DFT results

RPBE on r²SCAN geometries predicts that Zn diffusion by exchange with a vacancy in NbN (niobium nitride) [No. 187] (N-site substitutional–vacancy pair, vacancy also on the N site) (remark: not checked against measurements) has an E_b(solute–vacancy), with E_b > 0 for attraction of 0.56 eV.
RPBE on r²SCAN geometries gives Ti migration by the vacancy mechanism in Ni3Si [Pm-3m] (on Ni's site, paired with a vacancy of Ni) (remark: not checked against measurements) an E_b(solute–vacancy), with E_b > 0 for attraction of 0.16 eV.
PBEsol on r²SCAN geometries gives Mo diffusion by exchange with a vacancy in TiSi (titanium silicide) [No. 62] (on the Ti site, paired with a V_Ti, axes b < c < a) (remark: not checked against measurements) an E_b(solute–vacancy), with E_b > 0 for attraction of 0.26 eV.
RPBE on r²SCAN geometries gives Ir diffusion by exchange with a vacancy in NbSi2 (niobium silicide) [No. 180] (Nb-site substitutional–vacancy pair, vacancy also on the Nb site) (remark: not checked against measurements) an E_b(solute–vacancy), with E_b > 0 for attraction of 0.41 eV.
RPBE on r²SCAN geometries predicts that Cd diffusion by exchange with a vacancy in Sc-Al compound ScAl [No. 221] (Sc-site substitutional–vacancy pair, vacancy also on the Sc site) (remark: not checked against measurements) has an E_b(solute–vacancy), with E_b > 0 for attraction of 0.10 eV.
DFT (r2SCAN) gives In diffusion by exchange with a vacancy in Ni-Al compound Ni2Al3 [No. 164] (Al-site substitutional–vacancy pair, vacancy also on the Al site) (remark: not checked against measurements; the host rearranges differently round the pair and the lone vacancy; in the lowest pair an atom of Ni has filled the Al vacancy and left its own site empty) an E_b(solute–vacancy), with E_b > 0 for attraction of 0.42 eV.
PBEsol on r²SCAN geometries predicts that Ga diffusion by exchange with a vacancy in NbC (niobium carbide) [No. 225] (C-site substitutional–vacancy pair, vacancy also on the C site) (remark: not checked against measurements; the ideal crystal is unstable in this method) has an E_b(solute–vacancy), with E_b > 0 for attraction of -0.02 eV.
DFT (r2SCAN) gives Sb migration by the vacancy mechanism in Ti2N [P42/mnm] (on Ti's site, paired with a vacancy of Ti) (remark: not checked against measurements; may not be converged with the cell's size; the host rearranges differently round the pair and the lone vacancy) an E_b(solute–vacancy), with E_b > 0 for attraction of 2.46 eV.
RPBE on r²SCAN geometries gives In diffusion by exchange with a vacancy in NbB2 (niobium boride) [No. 191] (Nb-site substitutional–vacancy pair, vacancy also on the Nb site) (remark: not checked against measurements) an E_b(solute–vacancy), with E_b > 0 for attraction of 0.19 eV.
DFT (r2SCAN) predicts that Si diffusion by exchange with a vacancy in MoP (molybdenum phosphide) [No. 187] (P-site substitutional–vacancy pair, vacancy also on the P site) (remark: not checked against measurements) has an E_b(solute–vacancy), with E_b > 0 for attraction of -0.02 eV.
DFT (r2SCAN) gives Rh migration by the vacancy mechanism in TaSi2 [P6222] (on Ta's site, paired with a vacancy of Ta) (remark: not checked against measurements) an E_b(solute–vacancy), with E_b > 0 for attraction of 0.30 eV.
optB86b-vdW on r²SCAN geometries gives Be diffusion by exchange with a vacancy in TiN (titanium nitride) [No. 225] (Ti-site substitutional–vacancy pair, vacancy also on the Ti site) (remark: not checked against measurements) an E_b(solute–vacancy), with E_b > 0 for attraction of 0.10 eV.
RPBE on r²SCAN geometries gives Ta diffusion by exchange with a vacancy in Ti2AlN (titanium aluminum nitride) [No. 194] (Al-site substitutional–vacancy pair, vacancy also on the Al site) (remark: not checked against measurements) an E_b(solute–vacancy), with E_b > 0 for attraction of 0.02 eV.
DFT (r2SCAN) gives Sb diffusion by exchange with a vacancy in Ru-Al compound RuAl [No. 221] (Al-site substitutional–vacancy pair, vacancy also on the Al site) (remark: not checked against measurements; a structure wasn't relaxed in its final electronic state; the vacancy wasn't relaxed in its final electronic state; in the lowest pair an atom of Ru has filled the Al vacancy and left its own site empty) an E_b(solute–vacancy), with E_b > 0 for attraction of 0.29 eV.
optB86b-vdW on r²SCAN geometries predicts that Ir diffusion by exchange with a vacancy in Os-Al compound OsAl [No. 221] (Os-site substitutional–vacancy pair, vacancy also on the Os site) (remark: not checked against measurements) has an E_b(solute–vacancy), with E_b > 0 for attraction of 0.09 eV.
PBEsol on r²SCAN geometries gives Ir diffusion by exchange with a vacancy in MoN (molybdenum nitride) [No. 62] (on the Mo site, paired with a V_Mo, axes b < c < a) (remark: not checked against measurements; the perfect host can distort, which makes this less sure) an E_b(solute–vacancy), with E_b > 0 for attraction of 0.57 eV.
DFT (r2SCAN) predicts that Cr diffusion by exchange with a vacancy in HfC (hafnium carbide) [No. 225] (Hf-site substitutional–vacancy pair, vacancy also on the Hf site) (remark: not checked against measurements) has an E_b(solute–vacancy), with E_b > 0 for attraction of 1.11 eV.
optB86b-vdW on r²SCAN geometries gives Hf diffusion by exchange with a vacancy in VN (vanadium nitride) [No. 187] (V-site substitutional–vacancy pair, vacancy also on the V site) (remark: not checked against measurements; a structure wasn't relaxed in its final electronic state) an E_b(solute–vacancy), with E_b > 0 for attraction of 0.83 eV.
DFT (r2SCAN) predicts that Cd diffusion by exchange with a vacancy in Ru-Ti compound RuTi [No. 221] (Ti-site substitutional–vacancy pair, vacancy also on the Ti site) (remark: not checked against measurements; may not be converged with the cell's size) has an E_b(solute–vacancy), with E_b > 0 for attraction of -0.22 eV.
RPBE on r²SCAN geometries gives Al diffusion by exchange with a vacancy in TaN (tantalum nitride) [No. 189] (Ta-site substitutional–vacancy pair, vacancy also on the Ta site) (remark: not checked against measurements; may not be converged with the cell's size) an E_b(solute–vacancy), with E_b > 0 for attraction of -0.30 eV.
PBEsol on r²SCAN geometries predicts that Fe diffusion by exchange with a vacancy in RuSi (ruthenium silicide) [No. 221] (Si-site substitutional–vacancy pair, vacancy also on the Si site) (remark: not checked against measurements) has an E_b(solute–vacancy), with E_b > 0 for attraction of -0.07 eV.
PBEsol on r²SCAN geometries gives Sb diffusion by exchange with a vacancy in ZrC (zirconium carbide) [No. 225] (C-site substitutional–vacancy pair, vacancy also on the C site) (remark: not checked against measurements) an E_b(solute–vacancy), with E_b > 0 for attraction of 0.22 eV.
DFT (r2SCAN) predicts that Hf migration by the vacancy mechanism in IrAl [Pm-3m] (on Al's site, paired with a vacancy of Al) (remark: not checked against measurements; the ideal crystal is unstable in this method) has an E_b(solute–vacancy), with E_b > 0 for attraction of 0.20 eV.
PBEsol on r²SCAN geometries predicts that Ti migration by the vacancy mechanism in IrO2 [P42/mnm] (on Ir's site, paired with a vacancy of Ir) (remark: not checked against measurements) has an E_b(solute–vacancy), with E_b > 0 for attraction of 0.30 eV.
DFT (r2SCAN) gives Ag migration by the vacancy mechanism in Ru2Al3 [I4/mmm] (on Al's site, paired with a vacancy of Al) (remark: not checked against measurements) an E_b(solute–vacancy), with E_b > 0 for attraction of 0.24 eV.
optB86b-vdW on r²SCAN geometries predicts that Sb diffusion by exchange with a vacancy in TiTaN2 (titanium tantalum nitride) [No. 141] (ordered alloy, substitutional on the N site, paired with a N vacancy) (remark: not checked against measurements) has an E_b(solute–vacancy), with E_b > 0 for attraction of 0.98 eV.
DFT (r2SCAN) predicts that Ca diffusion by exchange with a vacancy in Nb-Al compound NbAl3 [No. 139] (Al-site substitutional–vacancy pair, vacancy also on the Al site) (remark: not checked against measurements) has an E_b(solute–vacancy), with E_b > 0 for attraction of 0.03 eV.
optB86b-vdW on r²SCAN geometries predicts that Rh diffusion by exchange with a vacancy in Au-Al compound AuAl2 [No. 225] (Al-site substitutional–vacancy pair, vacancy also on the Al site) (remark: not checked against measurements) has an E_b(solute–vacancy), with E_b > 0 for attraction of 1.17 eV.
optB86b-vdW on r²SCAN geometries gives Y diffusion by exchange with a vacancy in Cu-Al compound CuAl2 [No. 140] (Al-site substitutional–vacancy pair, vacancy also on the Al site) (remark: not checked against measurements) an E_b(solute–vacancy), with E_b > 0 for attraction of 1.46 eV.